Task: estimate the r2SCAN result for Ge substituting for As in CaRu2As2 (I4/mmm) (1 in 10).
Answer: lattice parameter a 4.191 Å, unit cell dimension c 10.32 Å, doped-site bond distance d_avg, averaged over the 5 nearest neighbours 2.486 Å and per-atom volume change ΔV/V_0 -0.148 %

Q: What does r2SCAN+SOC give for Sn(Nb) (6-fold site) in Nb3B2 (#127) (substitution level 1/18)?
A: The mean density of states in a window of roughly ±0.4 eV centred on E_F is 0.321 states/eV per atom.

Task: estimate the HISS result for the (010) surface of LiO3 (#44) (7.5 Å thick film).
Answer: calculated band-gap energy 0.0 eV

Task: estimate the HSE06 result for Hg(Ag) (site 1 of 2) in Ag2TlAlS4 (#82) (substitution level 1/8) (remark: doubtful).
Answer: calculated widest DOS gap near the Fermi level E_F 1.217 eV